DFT results

Fe2PtCu [I4/mmm] by r2SCAN → Fe 3d electron count per atom (filled states) 6.6, centre of gravity of the occupied Fe 3d states with respect to the Fermi energy -3.16 eV, Pt 5d electron count per atom (filled states) 9.1, centre of gravity of the occupied Pt 5d states with respect to the Fermi energy -4.05 eV, Cu 3d electron count per atom (filled states) 9.7, centre of gravity of the occupied Cu 3d states with respect to the Fermi energy -3.38 eV
K2PdRh2O6 [C2/m, monoclinic] by r2SCAN → K 3p electron count per atom (filled states) 5.9, centre of gravity of the occupied K 3p states with respect to the top of the valence band -13.67 eV, Pd 4d electron count per atom (filled states) 8.0, centre of gravity of the occupied Pd 4d states with respect to the top of the valence band -4.26 eV, Rh 4d electron count per atom (filled states) 7.3, centre of gravity of the occupied Rh 4d states with respect to the top of the valence band -2.32 eV
BaPtCuZn [R3m, rhombohedral] by r2SCAN → Ba 5p electron count per atom (filled states) 6.0, centre of gravity of the occupied Ba 5p states with respect to the Fermi energy -13.92 eV, Pt 5d electron count per atom (filled states) 9.4, centre of gravity of the occupied Pt 5d states with respect to the Fermi energy -3.11 eV, Cu 3d electron count per atom (filled states) 9.8, centre of gravity of the occupied Cu 3d states with respect to the Fermi energy -2.89 eV
CaLaPdSi3 [Fmmm] by r2SCAN → La 5d electron count per atom (filled states) 2.2, centre of gravity of the occupied La 5d states with respect to the Fermi energy -2.55 eV, La 4f electron count per atom (filled states) 0.2, centre of gravity of the occupied La 4f states with respect to the Fermi energy -1.82 eV, Pd 4d electron count per atom (filled states) 9.4, centre of gravity of the occupied Pd 4d states with respect to the Fermi energy -3.54 eV
C10H8N4O2 [P2_1/c, monoclinic] by r2SCAN+rVV10 → N 2p electron count per atom (filled states) 3.6, centre of gravity of the occupied N 2p states with respect to the top of the valence band -3.17 eV
La2ScGa [P2_1/m, monoclinic] by r2SCAN → La 5d electron count per atom (filled states) 2.4, centre of gravity of the occupied La 5d states with respect to the Fermi energy -1.29 eV, La 4f electron count per atom (filled states) 0.1, centre of gravity of the occupied La 4f states with respect to the Fermi energy -0.81 eV, Sc 3d electron count per atom (filled states) 1.6, centre of gravity of the occupied Sc 3d states with respect to the Fermi energy -0.96 eV
Zr2Pd2Al [C2/c, monoclinic] by r2SCAN → Zr 4d electron count per atom (filled states) 2.9, centre of gravity of the occupied Zr 4d states with respect to the Fermi energy -1.99 eV, Pd 4d electron count per atom (filled states) 9.2, centre of gravity of the occupied Pd 4d states with respect to the Fermi energy -3.89 eV, Al 3p electron count per atom (filled states) 2.5, centre of gravity of the occupied Al 3p states with respect to the Fermi energy -2.59 eV
MgRh6Ge4 [P-6m2, hexagonal] by r2SCAN → Rh 4d electron count per atom (filled states) 8.4, centre of gravity of the occupied Rh 4d states with respect to the Fermi energy -2.54 eV, Ge 4s electron count per atom (filled states) 1.4, centre of gravity of the occupied Ge 4s states with respect to the Fermi energy -9.40 eV, Ge 4p electron count per atom (filled states) 2.7, centre of gravity of the occupied Ge 4p states with respect to the Fermi energy -4.05 eV
Y4Pd15Bi [P4/mmm] by r2SCAN → Bi 6p electron count per atom (filled states) 2.9, centre of gravity of the occupied Bi 6p states with respect to the Fermi energy -4.63 eV
Ba2In3Sn2 [C2/m, monoclinic] by r2SCAN → Sn 5s electron count per atom (filled states) 1.5, centre of gravity of the occupied Sn 5s states with respect to the Fermi energy -7.01 eV, Sn 5p electron count per atom (filled states) 3.0, centre of gravity of the occupied Sn 5p states with respect to the Fermi energy -2.22 eV
NiPt [Cm, monoclinic] by r2SCAN → Ni 3d electron count per atom (filled states) 8.7, centre of gravity of the occupied Ni 3d states with respect to the Fermi energy -2.22 eV, Pt 5d electron count per atom (filled states) 9.0, centre of gravity of the occupied Pt 5d states with respect to the Fermi energy -3.67 eV
Ag2MnSbS4 [Pmn2_1, orthorhombic] by r2SCAN → Ag 4d electron count per atom (filled states) 9.8, centre of gravity of the occupied Ag 4d states with respect to the Fermi energy -3.39 eV, Mn 3d electron count per atom (filled states) 5.3, centre of gravity of the occupied Mn 3d states with respect to the Fermi energy -2.89 eV, Sb 5s electron count per atom (filled states) 1.7, centre of gravity of the occupied Sb 5s states with respect to the Fermi energy -9.47 eV
PdSnTe3 [C2/m, monoclinic] by r2SCAN+rVV10 → Pd 4d electron count per atom (filled states) 9.3, centre of gravity of the occupied Pd 4d states with respect to the top of the valence band -2.80 eV, Sn 5s electron count per atom (filled states) 1.4, centre of gravity of the occupied Sn 5s states with respect to the top of the valence band -8.15 eV, Sn 5p electron count per atom (filled states) 2.3, Te 5s electron count per atom (filled states) 1.8
Sc2MoFe3 [P6_3/mmc, hexagonal] by r2SCAN → Sc 3d electron count per atom (filled states) 1.9, centre of gravity of the occupied Sc 3d states with respect to the Fermi energy -1.74 eV, Mo 4d electron count per atom (filled states) 5.6, centre of gravity of the occupied Mo 4d states with respect to the Fermi energy -2.17 eV, Fe 3d electron count per atom (filled states) 6.8, centre of gravity of the occupied Fe 3d states with respect to the Fermi energy -2.39 eV
MgCu2 [P6_3/mmc, hexagonal] by r2SCAN → Cu 3d electron count per atom (filled states) 9.8, centre of gravity of the occupied Cu 3d states with respect to the Fermi energy -3.14 eV
K2La2US6 [C2/m, monoclinic] by r2SCAN+rVV10 → U 5f electron count per atom (filled states) 2.9, centre of gravity of the occupied U 5f states with respect to the top of the valence band -0.71 eV, S 3p electron count per atom (filled states) 4.8, centre of gravity of the occupied S 3p states with respect to the top of the valence band -2.48 eV
AlCrO2Cl2 [Pmm2] by r2SCAN+U+rVV10 → Al 3p electron count per atom (filled states) 0.7, centre of gravity of the occupied Al 3p states with respect to the top of the valence band -4.83 eV, Cr 3d electron count per atom (filled states) 4.2, centre of gravity of the occupied Cr 3d states with respect to the top of the valence band -2.64 eV, O 2p electron count per atom (filled states) 5.1, centre of gravity of the occupied O 2p states with respect to the top of the valence band -4.34 eV
Ba2Pt5Au12 [R-3m, rhombohedral] by r2SCAN → Ba 5p electron count per atom (filled states) 6.0, centre of gravity of the occupied Ba 5p states with respect to the Fermi energy -13.24 eV, Pt 5d electron count per atom (filled states) 9.2, centre of gravity of the occupied Pt 5d states with respect to the Fermi energy -2.56 eV, Au 5d electron count per atom (filled states) 9.7, centre of gravity of the occupied Au 5d states with respect to the Fermi energy -4.27 eV
NiPt3Al4 [R3, rhombohedral] by r2SCAN → Ni 3d electron count per atom (filled states) 9.0, centre of gravity of the occupied Ni 3d states with respect to the Fermi energy -1.67 eV, Pt 5d electron count per atom (filled states) 9.0, centre of gravity of the occupied Pt 5d states with respect to the Fermi energy -4.19 eV, Al 3p electron count per atom (filled states) 2.2, centre of gravity of the occupied Al 3p states with respect to the Fermi energy -4.47 eV
Ba2ThPuS6 [P2_1/c, monoclinic] by r2SCAN+rVV10 → Ba 5p electron count per atom (filled states) 6.0, centre of gravity of the occupied Ba 5p states with respect to the top of the valence band -12.03 eV, Th 6d electron count per atom (filled states) 2.3, Th 5f electron count per atom (filled states) 0.7, centre of gravity of the occupied Th 5f states with respect to the top of the valence band -1.23 eV, Pu 6d electron count per atom (filled states) 2.5
C14H20N2O2 [P2_1, monoclinic] by r2SCAN+rVV10 → C 2p electron count per atom (filled states) 2.8, centre of gravity of the occupied C 2p states with respect to the top of the valence band -5.50 eV, H 1s electron count per atom (filled states) 0.7, centre of gravity of the occupied H 1s states with respect to the top of the valence band -5.77 eV, O 2p electron count per atom (filled states) 4.7, centre of gravity of the occupied O 2p states with respect to the top of the valence band -3.96 eV
Ca2Rh3IrP4 [P-4m2, tetragonal] by r2SCAN → Rh 4d electron count per atom (filled states) 8.3, centre of gravity of the occupied Rh 4d states with respect to the Fermi energy -3.55 eV, Ir 5d electron count per atom (filled states) 8.0, centre of gravity of the occupied Ir 5d states with respect to the Fermi energy -3.69 eV, P 3p electron count per atom (filled states) 3.7, centre of gravity of the occupied P 3p states with respect to the Fermi energy -4.82 eV
RbPaOSe2 [P2_1/m, monoclinic] by r2SCAN+rVV10 → Rb 4p electron count per atom (filled states) 6.0, centre of gravity of the occupied Rb 4p states with respect to the top of the valence band -9.46 eV, Pa 6d electron count per atom (filled states) 2.4, centre of gravity of the occupied Pa 6d states with respect to the top of the valence band -2.97 eV, Pa 5f electron count per atom (filled states) 1.6, centre of gravity of the occupied Pa 5f states with respect to the top of the valence band -1.44 eV
Ra2PoF2 [I4/mmm] by r2SCAN+rVV10 → Po 6p electron count per atom (filled states) 5.4, centre of gravity of the occupied Po 6p states with respect to the top of the valence band -0.98 eV, F 2p electron count per atom (filled states) 5.8, centre of gravity of the occupied F 2p states with respect to the top of the valence band -5.22 eV